At the GGA-PBEsol level, trigonal Ga2PN [No. 156] shows a volume of 15.5 Å³ per atom.
At the r²SCAN level, CaMn2Si2N [I4/mmm] (remark: not the ground state) shows a volume of 14.8 Å³ per atom.
At the r²SCAN level, monoclinic Ga2AlP2As [No. 8] shows a volume of 21.1 Å³ per atom.
At the PET-OMat-S (machine-learned potential) level, BaCu2As2 [P4/nmm] shows a volume of 20.3 Å³ per atom.
According to EAM (force field), orthorhombic TaWMo4 [No. 65] (biaxially strained by -1% in the (010) plane) has a volume of 15.9 Å³ per atom.
At the GGA-PBEsol level, orthorhombic La3YAs4 [No. 65] shows a volume of 27.3 Å³ per atom.
At the r²SCAN level, rhombohedral Li4CdN2 [No. 166] shows a volume of 10.9 Å³ per atom.
At the OFR2 level, tetragonal ZrNbSb [No. 139] shows a volume of 20.8 Å³ per atom.